First-principles data

The 119Sn nuclear gamma resonance (NGR) spectrum of NiSn2 [#225] was studied in DFT (r2SCAN), where its Sn Mössbauer isomer shift with respect to CaSnO3 or SnO2 equals 1.98 mm/s and its nuclear quadrupole splitting of Sn equals 0.00 mm/s. Within DFT (r2SCAN), the 119Sn nuclear gamma resonance (NGR) spectrum of CoRuScSn [#216] is found to have a Sn Mössbauer isomer shift with respect to CaSnO3 or SnO2 of 1.26 mm/s, a nuclear quadrupole splitting of Sn of -0.01 mm/s, a zz component of the Sn electric-field-gradient tensor in its principal axis system of 0.079 ×10²¹ V/m² and an EFG asymmetry parameter η at the Sn site of 0.00. Within r²SCAN+rVV10, the 119Sn nuclear gamma resonance (NGR) spectrum of Bi2S5Sn2 [#164] is found to have a Sn Mössbauer isomer shift with respect to CaSnO3 or SnO2 of 3.84 mm/s, a nuclear quadrupole splitting of Sn of 0.02 mm/s, a zz component of the Sn electric-field-gradient tensor in its principal axis system of -0.21 ×10²¹ V/m² and an EFG asymmetry parameter η at the Sn site of 0.00. The 119Sn nuclear gamma resonance (NGR) spectrum of CuIrScSn [#216] was studied in DFT (r2SCAN), where its Sn Mössbauer isomer shift with respect to CaSnO3 or SnO2 equals 1.26 mm/s and its nuclear quadrupole splitting of Sn equals 0.00 mm/s.